{"compound": "4H-SiC", "system": "C vacancy adjacent to a Si vacancy (V(C)–V(Si)), 4H polytype, charge +1, spin 3/2, on the hexagonal site of C and the hexagonal site of Si, about C3v symmetry, nucleus: C with 4 Si at 1.88 to 1.89 Å, 2.91 Å from the atom with the most spin, mean of 3 alike", "method": "hybrid DFT (HSE06)", "remark": "a state with opposed spins is lower; not HSE06's ground state", "A(¹³C) principal value (smallest in magnitude) [MHz]": 3.87, "intermediate-magnitude principal value of the ¹³C hyperfine tensor [MHz]": 3.96, "¹³C hyperfine tensor eigenvalue with the largest absolute value [MHz]": 8.65, "core-polarization contribution to the ¹³C isotropic hyperfine coupling constant [MHz]": -1.51}